crystal & symmetry & method & result \\
\hline
AgGa$_{2}$Sc$_{5}$ & I4/mcm & r2SCAN meta-GGA & per-atom electron population of the occupied Ga(4p) states 2.8; centroid of the occupied Ga 4p PDOS (E$_{F}$ = 0) -2.09 eV \\
YAu4In & P4/mmm & r2SCAN meta-GGA & per-atom electron population of the occupied In(5p) states 2.2; centroid of the occupied In 5p PDOS (E$_{F}$ = 0) -4.24 eV \\
Cs$_{6}$NiS$_{8}$Si$_{2}$ & P$\bar{1}$ & r²SCAN+rVV10 & per-atom electron population of the occupied Cs(5p) states 6.0; occupied Cs 5p band center relative to the valence band maximum -8.59 eV; per-atom electron population of the occupied Ni(3d) states 8.7; occupied Ni 3d band center relative to the valence band maximum -0.95 eV; per-atom electron population of the occupied Si(3p) states 2.2; per-atom electron population of the occupied S(3p) states 5.0 \\
TaZr$_{7}$ & Fm$\bar{3}$m & r2SCAN meta-GGA & per-atom electron population of the occupied Zr(4d) states 3.1; centroid of the occupied Zr 4d PDOS (E$_{F}$ = 0) -1.50 eV; per-atom electron population of the occupied Ta(5d) states 4.0; centroid of the occupied Ta 5d PDOS (E$_{F}$ = 0) -1.42 eV \\
Au$_{4}$MnSn & P4/mmm & r2SCAN meta-GGA & per-atom electron population of the occupied Sn(5p) states 2.7; centroid of the occupied Sn 5p PDOS (E$_{F}$ = 0) -4.35 eV \\
Rh5InAl4 & P4/mmm & r2SCAN meta-GGA & per-atom electron population of the occupied Rh(4d) states 8.5; centroid of the occupied Rh 4d PDOS (E$_{F}$ = 0) -3.14 eV; per-atom electron population of the occupied In(5s) states 0.9; centroid of the occupied In 5s PDOS (E$_{F}$ = 0) -7.08 eV; per-atom electron population of the occupied In(5p) states 2.1; centroid of the occupied In 5p PDOS (E$_{F}$ = 0) -4.24 eV \\
AsKSe$_{3}$Zn & P2$_{1}$/m & r²SCAN+rVV10 & per-atom electron population of the occupied As(4p) states 2.7; per-atom electron population of the occupied Se(4p) states 4.8; occupied Se 4p band center relative to the valence band maximum -2.12 eV \\
RaBiAtO6 & P312 & r2SCAN meta-GGA & per-atom electron population of the occupied Bi(6s) states 1.0; occupied Bi 6s band center relative to the valence band maximum -8.99 eV; per-atom electron population of the occupied Bi(6p) states 1.1; occupied Bi 6p band center relative to the valence band maximum -4.29 eV; per-atom electron population of the occupied At(6p) states 2.0; occupied At 6p band center relative to the valence band maximum -5.44 eV \\
C$_{2}$NSc$_{6}$Se$_{3}$ & C2/m & r2SCAN meta-GGA & per-atom electron population of the occupied Se(4p) states 4.7; centroid of the occupied Se 4p PDOS (E$_{F}$ = 0) -4.26 eV \\
C15H18N2O3 & P-1 & r²SCAN+rVV10 & per-atom electron population of the occupied N(2p) states 3.1; occupied N 2p band center relative to the valence band maximum -5.89 eV \\
BaCuLaO$_{6}$Ti & Pmma & r2SCAN meta-GGA & per-atom electron population of the occupied Cu(3d) states 8.9; occupied Cu 3d band center relative to the valence band maximum -3.58 eV; per-atom electron population of the occupied Ti(3d) states 2.0; occupied Ti 3d band center relative to the valence band maximum -3.57 eV; per-atom electron population of the occupied O(2p) states 5.0; occupied O 2p band center relative to the valence band maximum -2.58 eV \\
Ca$_{3}$In$_{12}$Sc & P4/mmm & r2SCAN meta-GGA & per-atom electron population of the occupied Sc(3d) states 2.0; centroid of the occupied Sc 3d PDOS (E$_{F}$ = 0) -1.64 eV; per-atom electron population of the occupied In(5s) states 1.3; centroid of the occupied In 5s PDOS (E$_{F}$ = 0) -5.22 eV; per-atom electron population of the occupied In(5p) states 2.1; centroid of the occupied In 5p PDOS (E$_{F}$ = 0) -2.92 eV \\